Cd3SnTe4 in Imma by TPSS => density of states within about 0.4 eV of the Fermi energy 0.221 states/eV per atom
Fe$_{3}$SSe$_{2}$ in #194 by WC => density of states within about 0.4 eV of the Fermi energy 1.106 states/eV per atom, degree of spin polarisation around E$_{F}$ -43.97 %, largest on-site spin moment 2.585 Bohr magnetons